Calculations on the Ni_Pd defect (next to 1 In, 6 Pd and 7 Ti) in Ti₂Pd₃In (P3̄m1) (on 1 of 18 sublattice sites) with r2SCAN yield an energy of substitution of 0.39 eV.